compound	space group	case	functional	remark	result
Y3SiSe2	Immm	spin-orbit: if heavy	phonons alone in r2SCAN, at 300 K	-	resistivity due to electron-phonon scattering at 300 K 19.39 uOhm cm; r2SCAN electron mean free path at 300 K, including any spin-orbit correction 11.9 nm
tetragonal Ca2CuZnAl2Sb2O12	P4_2/n	(001) surface	r2SCAN	may be polar	surface energy per unit area 1.60 J/m^2
monoclinic Cd4SiAs4	P2_1	-	r2SCAN+rVV10	-	net spin moment 0.00 Bohr magnetons per atom
tetragonal Co2B	I4/mcm	-	PBEsol	-	phonon-limited resistivity along the most conductive direction at 300 K 11.40 uOhm cm; mean spin polarization of the phonon-limited electrical conductivity 78 %; magnitude of the mean phonon-limited current spin polarization 78 %; largest phonon-limited transport spin polarisation along any direction 84 %
AlSiCN	P3m1	-	HSE06	-	E_form -0.86 eV per atom
tetragonal Cd2SbAsP2	P4_1	temperature: 300	Boltzmann equation in PET-MAD, on a structure that the potential relaxed and DFT didn't	-	ratio of coherences' conductivity κ_C to total lattice thermal conductivity at 300 K (Boltzmann equation, machine-learned force field) 3.13 %; 4ph share of the total scattering rate of heat-carrying phonons at 300 K (phonon BTE with an ML potential) 10.4 %; phonon mean free path at which the normalized cumulative κ_L reaches 0.5 (BTE with an MLFF, T = 300 K) 121.8 nm; MLIP lattice thermal conductivity in the a direction at 300 K from the phonon BTE 2.77 W/m-K; κ_ph,b (300 K, MLIP + BTE) 2.77 W/m-K; κ_ph ∥ c (300 K, BTE, ML potential) 2.61 W/m-K
rhombohedral In2GaTe4	R-3m	-	optB86b-vdW	-	E_form -0.25 eV per atom
monoclinic Ta2O5	C2	-	r2SCANh	-	net spin moment 0.00 Bohr magnetons per atom